Computed values

PBEsol gives chlorine at the phosphorus position in ZB InP (charge +2) a distance from Cl to In (the 4 nearest In) of 2.86 Å and a stretching force constant between Cl and In (the 4 nearest In) of 0.2 eV/Å².